First-principles data

We ran r²SCAN + T-matrix on a H dopant on a C site (H$_{\mathrm{C}}$) in 4H-silicon carbide (P6$_{3}$mc, no. 186) (4H polytype, quasi-cubic (k) C site, charge -1, H relaxed off the site) (remark: not checked against measurements; the defect's scattering is probably a little low; a charged defect's resonance can depend on the cell's size; rough, as a distortion around the defect is nearly unstable) and found that its frequency of the lowest phonon-scattering resonance, sharp or broad, determined from scattering phase shifts is 3.1 THz.

When interstitial Cu in diamond cubic Si (Fd-3m) (neutral, 1 unpaired electron) is calculated with PBEsol (partly with r²SCAN force constants) + T-matrix (remark: not checked against measurements; leaves out scattering by the defect's spin or reorientation; sensitive to a small gap between the defect's levels), the frequency of the lowest phonon-scattering resonance, sharp or broad, determined from scattering phase shifts is 1.9 THz.

We ran HSE06 (partly with r²SCAN force constants) + T-matrix on interstitial F (F$_{\mathrm{i}}$) in zinc-blende gallium arsenide (charge -1) (remark: not checked against measurements; the defect's scattering is probably a little low; a charged defect's resonance can depend on the cell's size) and found that its frequency of the lowest phonon-scattering resonance, sharp or broad, determined from scattering phase shifts is 1.1 THz.

When interstitial As (As$_{\mathrm{i}}$) in α-alumina (R-3c, no. 167) (charge +3) is calculated with HSE06 (partly with r²SCAN force constants) + T-matrix (remark: not checked against measurements; the defect's scattering is probably a little low; a charged defect's resonance can depend on the cell's size), the frequency of the lowest phonon-scattering resonance, sharp or broad, determined from scattering phase shifts is 5.2 THz.